Computed values

With HSEsol, we obtain for LaYAl2O6 (I-42m) (external pressure of 1.5 GPa) a theoretical smallest valence-to-conduction band gap at the same k-point of 5.089 eV.